First-principles data

r2SCAN+D4+SOC run on InSe (indium(II) selenide), 2D sheet finished: ionization energy = 6.2 eV
PBE run on GeSnS2Se2, 2D sheet finished: ionization energy = 5.9 eV